{"formula": "amorphous-phase InGaZnO4", "case": "O atom (bonded to 2 In and 1 Ga; 2.88 Å from the defect) at an O vacancy (charge 0; the missing O was bonded to 3 In; nearest metals In at 1.7 Å, In at 1.8 Å, In at 2.1 Å, Zn at 3.1 Å and In at 3.2 Å)", "xc": "r2SCAN meta-GGA", "remark": "not checked against measurements; a learned potential made the glass; with the core hole its sign may differ", "initial-state ΔBE(O 1s) vs. the O mean in the defect-free film [eV]": -0.20, "initial-state ΔBE(O 1s) vs. the same atom without the defect [eV]": 0.00}
{"formula": "SiOCH model surface of methylated a-SiO2 (2.8 Si-CH3/nm², 1.4 OH/nm²)", "case": "reaction O-H* + BuCN → O-(BuCN·H)* (BuCN = pentanenitrile), lateral cell area 1.45 nm², under 10 Pa of gas", "xc": "transition-state theory on r²SCAN+rVV10", "remark": "this method missed its lab check on sticking probabilities; one patch of a glass that a learned potential made; the product can fall back, so it assumes a further step that takes 1 s; the slab may have a lower form", "log₁₀ of the net reaction rate per surface site (s⁻¹) at 150 °C, side reactions ignored": -15.7, "log₁₀ of the net reaction rate per surface site (s⁻¹) at 250 °C, side reactions ignored": -12.9, "log₁₀ of the net reaction rate per surface site (s⁻¹) at 350 °C, side reactions ignored": -11.0, "log₁₀ of the net reaction rate per surface site (s⁻¹) at 450 °C, side reactions ignored": -10.6}
{"formula": "amorphous HfO2 with 6.7 OH per 100 Å² of surface", "case": "reaction [C4H9O3P]H* + Hf(OtBu)4 → [C4H9O3P]Hf(OtBu)3* + tBuOH (Hf(OtBu)4 = tetrakis(tert-butoxo)hafnium) at a full inhibitor layer of butylphosphonic acid (bound by BuPO3H2 + OH* → PC4H10O3* + H2O; 3.3 per nm²), less one molecule per cell,, lateral cell area 1.19 nm², under 10 Pa of gas", "xc": "transition-state theory on rev-vdW-DF2//r²SCAN+rVV10", "remark": "not checked against measurements; one patch of a glass that a learned potential made; with estimated vibrations", "log10 of the reaction probability per impingement at T = 250 °C": -9.2}
{"formula": "Si (silicon)", "case": "Ga substitutional next to an interstitial C atom, charge 0, spin 1/2, about C2v symmetry, nucleus: Si with 4 Si at 2.36 to 2.37 Å, 4.95 Å from the atom with the most spin, mean of 4 alike", "xc": "r²SCAN on HSE06 geometries", "Voronoi atomic spin population ρ [electrons]": 0.002}
{"formula": "AlMe2Cl adsorbed on bare α-MoO3(010)", "case": "coverage 0.77 per nm², intact", "xc": "r²SCAN+rVV10", "remark": "not checked against measurements; the gap nearly closes, so it's sensitive to the cell and method; counts from the monomer, though the vapour can be largely dimers; at best metastable, as a reacted form is lower in r2SCAN+rVV10", "adsorption energy (negative if bound) [eV]": -0.91}
{"formula": "Ru", "sg": "P63/mmc", "case": "free-standing 1.07 nm thick (0001) film, 5 atomic layers, with 7.9 O atoms/nm² adsorbed in an ordered layer on the top face, 300 K, current along [11-20]", "xc": "r2SCAN meta-GGA", "remark": "not checked against measurements", "ballistic conductance normalised to width [G₀/nm]": 16.9, "Sharvin conductance per unit area [×10¹⁵ S/m²]": 1.23, "ballistic conductance per unit area normalised by its bulk value": 0.843, "conductivity normalised by its bulk value at the same constant τ": 0.580, "ballistic conductance relative to the clean film along the same crystal direction": 0.696}
{"formula": "Mo_5/β-Si3N4(10-10) with surface NH2 and NH densities of 4.5 and 4.5 nm⁻², respectively", "case": "most stable horizontal arrangement", "xc": "r²SCAN+rVV10", "remark": "the flat form isn't level", "closest Mo···Mo contact within the cluster [Å]": 2.16, "shortest bond length to surface H [Å]": 2.24, "Q_Bader of the cluster [e]": 0.29, "ms of the cluster (Hirshfeld, net) [μ_B]": 0.0, "adhesion energy from a single-point free-cluster reference at the supported geometry (positive if bound) [eV]": 4.42}
{"formula": "a-InGaZnO (In:Ga:Zn = 3:2:1)", "case": "O atom (neighbours In at 2.11 Å (which has 6 O), In at 2.15 Å (5 O), In at 2.19 Å (6 O), Zn at 2.20 Å (5 O); 3.28 Å from the defect) at an O vacancy (charge +1; the missing O was bonded to 2 In and 2 Ga; nearest metals In at 2.1 Å, Ga at 2.3 Å, In at 2.3 Å, Ga at 2.4 Å and In at 3.0 Å)", "xc": "r2SCAN meta-GGA", "remark": "a learned potential made the glass; it may ionize in a larger cell; this form is never the stable one in HSE06", "site-projected s spin magnetisation (PAW sphere) [electrons]": 0.007, "on-site p spin magnetisation within the PAW radius [electrons]": 0.031}